In4BP5 (R3m) was studied in HSE06 hybrid DFT, where its formation energy per atom equals -0.08 eV per atom.
Within r2SCAN meta-GGA, Ga2In4As3Sb3 (P3m1) is found to have a mean atomic volume of 30.0 Å^3/atom.
Al3As2Sb (P31m) was studied in r2SCAN meta-GGA, where its conduction-band effective mass equals 0.15 m0.
Within HSEsol, Ti2Ag3 (I4/mmm) (at 15 GPa) is found to have a total magnetic moment per atom of 0.42 μB per atom.
Pd5Cu (Cmmm) was studied in SOGGA, where its electronic DOS in a window of about ±0.2 eV centered on the Fermi energy equals 1.430 states/eV per atom.
Within r2SCAN meta-GGA, Ca4N4ClF (C2) is found to have a mean atomic volume of 15.9 Å^3/atom.
Within DFT-LDA, Sn2TiTe6 (R-3) (remark: doubtful: it includes the strain energy of another functional's geometry) is found to have a formation energy per atom of -0.26 eV per atom.
Within vdW-DF3-opt1, Al2B2NAs3 (Amm2) (on the lattice of Ga2B2NAs3) is found to have a computed bandgap energy of 0.00 eV.
Within DFT (PBEsol), Al4Pt3IrTa4 (Amm2) (at 10 GPa) is found to have a mean atomic volume of 14.9 Å^3/atom.
C7H3F2N (P21/m) (at 3 GPa) was studied in HSE06+D3, where its longest center-to-vertex distance in the H coordination polyhedron equals 1.078 angstrom and its volumetric change equals -15.30 %.
TaZrSc2N4 (P2/m) (+2.25% uniaxial strain along [001]) was studied in r2SCAN meta-GGA, where its mean atomic volume equals 11.4 Å^3/atom.
Within vdW-DF-cx, Sn6Ge5C (P3m1) (remark: doubtful: it includes the strain energy of another functional's geometry) is found to have a formation energy per atom of 0.33 eV per atom.
Sn2CaS3 (P-3m1) (at 1.5 GPa) was studied in HSE06 hybrid DFT, where its computed minimum direct energy gap equals 0.825 eV and its 50th-percentile optical transition energy equals 4.235 eV.
Within LDA+U, CeRu2Si2 (I4/mmm) is found to have a total magnetic moment per atom of 0.00 μB per atom.
BiCr2Te6 (P-31m) (spins alternating (11-20) planes) was studied in DFT (PBEsol), where its computed bandgap energy equals 0.00 eV.
GaCuPd2 (P4/mmm) was studied in HSE06 hybrid DFT, where its bulk elastic modulus equals 158 GPa.
ScSF (P4/nmm) was studied in PET-OMAD-S+D3(BJ) (machine-learned potential), where its mean atomic volume equals 13.0 Å^3/atom.
Within rVV10, CSe2 (P63/mmc) (at 4 GPa) is found to have a mean atomic volume of 16.2 Å^3/atom.
Within DFT (PBEsol), Ni3Fe8Co (P2/m) is found to have a mean atomic volume of 11.1 Å^3/atom.
ZnAl2HfN4 (Pm) was studied in MACE-MPA-0+D3(BJ) (machine-learned potential), where its bulk elastic modulus equals 173 GPa.
HfZrSi (I4/mmm) (on the lattice of ZrTiSi) was studied in DFT (PBEsol), where its electronic DOS in a window of about ±0.2 eV centered on the Fermi energy equals 0.482 states/eV per atom, its Voigt–Reuss–Hill shear modulus equals 86.96 GPa, its Young's modulus (Voigt–Reuss–Hill average) equals 227.1 GPa, its elastic stiffness c11 equals 262.7 GPa, its elastic stiffness c12 equals 205.3 GPa and its elastic stiffness c13 equals 106.3 GPa.
Cs3SeO4F (I4/mcm) was studied in SevenNet-0 (machine-learned potential), where its elastic stiffness c44 equals 12.20 GPa, its νH equals 0.290, its longitudinal wave velocity of the polycrystalline aggregate equals 2.736 km s⁻¹, its transverse sound velocity vt of the polycrystalline aggregate equals 1.487 km s⁻¹ and its Debye characteristic temperature from elastic data equals 172.0 K.
Within DFT (PBEsol), Pt3Al3Ti2 (R-3m) is found to have a mean atomic volume of 15.0 Å^3/atom.
Ga2Al4N3P3 (Cm) (-1% biaxial strain in the (100) plane) was studied in HSE06 hybrid DFT, where its mean atomic volume equals 14.8 Å^3/atom.
Ga4AlNP4 (R3m) (-4.5% biaxial strain in the (0001) plane) was studied in PET-OMat-S (machine-learned potential), where its strain energy equals 48.20 meV atom⁻¹ and its ⟨σ∥⟩ (tension positive) equals -9.710 GPa.
Hg5Cd2S4Se3 (R3m) was studied in Stillinger-Weber (force field), where its Voigt–Reuss–Hill shear modulus equals 25.47 GPa, its Young's modulus (Voigt–Reuss–Hill average) equals 66.98 GPa, its elastic stiffness c11 equals 97.38 GPa, its elastic stiffness c12 equals 43.13 GPa, its elastic stiffness c13 equals 40.30 GPa and its elastic stiffness c33 equals 100.9 GPa.
B1 ScP was studied in DFT (PBEsol), where its bulk elastic modulus equals 104 GPa.
InK3H2F4 (C2/m) was studied in HSE06 hybrid DFT, where its formation energy per atom equals -1.98 eV per atom.
TiAl2MnO6 (R3) was studied in rigid-ion Morse (force field) (remark: not the ground state), where its mean atomic volume equals 9.7 Å^3/atom.
Within MS0, Ag2GeSSe2 (Cmc21) (+2.4% biaxial strain in the (001) plane, other dimensions held) is found to have a computed bandgap energy of 0.44 eV.
Within DFT (PBEsol), Lu2O2S (P-3m1) is found to have a formation energy per atom of -3.23 eV per atom.
TiPo (P63/mmc) was studied in r2SCAN meta-GGA, where its frequency of the lowest Γ-point optical mode (negative values denote imaginary frequencies) equals 71.33 1/cm.